BCoFeO$_{4}$ warwickite (Pnma); r²SCAN+U shifted to the HSE06 gap; real part of the refractive index for E ∥ a at 589 nm 2.17; refractive index n$_{b}$ at 589 nm 2.11; n (E ∥ c, λ = 589 nm) 2.13
Rb2ZnSi2O6 (C2221); r²SCAN shifted to the HSE06 gap; real part of the refractive index for E ∥ a at 589 nm 1.61; refractive index n$_{b}$ at 589 nm 1.62; n (E ∥ c, λ = 589 nm) 1.61
AgBi2CuSe4 (Pmn21); r²SCAN+rVV10 shifted to the HSE06 gap; real part of the refractive index for E ∥ a at 589 nm 3.83; refractive index n$_{b}$ at 589 nm 4.19; n (E ∥ c, λ = 589 nm) 4.23
BiOSeTl (P4/nmm); r²SCAN shifted to the HSE06 gap+SOC; ordinary refractive index at 589 nm 5.40; n (E ∥ c, λ = 589 nm) 4.18
NpO$_{8}$PbTe$_{2}$ (C2/m); r²SCAN+rVV10 shifted to the HSE06 gap; refractive index for 589 nm light polarised at an angle of 49° to the a-axis 2.08; refractive index n$_{b}$ at 589 nm 2.15; refractive index at 589 nm at 28° to the c axis 2.23
P$_{2}$S$_{8}$Zn$_{3}$ (P$\bar{3}$m1); r²SCAN shifted to the HSE06 gap; ordinary refractive index at 589 nm 2.33; n (E ∥ c, λ = 589 nm) 2.56
Na3NpO4(OH)2 (Fdd2); r²SCAN shifted to the HSE06 gap+SOC; real part of the refractive index for E ∥ a at 589 nm 1.74; refractive index n$_{b}$ at 589 nm 1.80; n (E ∥ c, λ = 589 nm) 1.86
NaBiWO4(SeO4) (I-4); r²SCAN shifted to the HSE06 gap; ordinary refractive index at 589 nm 2.09; n (E ∥ c, λ = 589 nm) 2.08